{"compound": "wurtzite MgO", "system": "-1.5% biaxial strain in the (11-20) plane", "method": "MACE-MPA-0 (machine-learned potential)", "lowest optical phonon at the zone centre (negative if imaginary) [cm⁻¹]": 180.4}
{"compound": "ScAlN2", "space_group": "C2/m", "system": "+2% biaxial strain in the (001) plane", "method": "DFT-PBEsol", "static dielectric constant": 53.5}
{"compound": "ordered Sn0.5Ge0.5O2", "space_group": "Cmmm", "method": "CHGNet 0.3.0 (machine-learned potential)", "lowest optical phonon at the zone centre (negative if imaginary) [cm⁻¹]": 97.48}
{"compound": "VZrSi2", "space_group": "Cmmm", "method": "DFT-PBE", "density [g/cm³]": 5.324, "mean distance to the nearest neighbour [Å]": 2.557, "lattice constant a [Å]": 3.660, "lattice constant b [Å]": 4.509, "lattice constant c [Å]": 7.498, "mean distance from the Zr site to its 12 nearest neighbours [Å]": 2.904}
{"compound": "Pb2MgSeTe2", "space_group": "I4mm", "method": "PET-OMat-S (machine-learned potential)", "remark": "without LO-TO splitting", "highest zone-center phonon frequency [cm-1]": 198}
{"compound": "ordered In0.75Ga0.25Se", "space_group": "P3m1", "system": "-0.5% uniaxial strain along [0001]", "method": "PBE+D3(BJ)", "remark": "without LO-TO splitting", "highest zone-center phonon frequency [cm-1]": 257}
{"compound": "Al5NP4", "space_group": "Imm2", "system": "-0.8% uniaxial strain along [010]", "method": "PBE+D3", "hole mass (harmonic mean over directions) [m_e]": 0.424, "energy relative to the unstrained cell [meV/atom]": 0.538, "uniaxial stress, positive in tension [GPa]": -1.192}
{"compound": "Al2NP", "space_group": "R3m", "system": "-1.5% biaxial strain in the (0001) plane", "method": "WC", "theoretical band gap [eV]": 0.00}
{"compound": "MgC2", "space_group": "I4/mmm", "method": "DFT-PBE", "volume [Å³/atom]": 13.1}
{"compound": "Sb4Se3Te3", "system": "sheet, +1.5% uniaxial strain along a shortest lattice vector", "method": "DFT-PBE", "energy relative to the unstrained cell [meV/atom]": 1.256, "uniaxial stress, positive in tension [N/m]": 0.888}
{"compound": "MnPS3", "system": "2D form", "method": "DFT-PBE", "remark": "not the ground state", "largest spin moment on one atom [μB]": 4.417}
{"compound": "Li2SnWO6", "space_group": "R3", "method": "LAK", "volume [Å³/atom]": 10.5}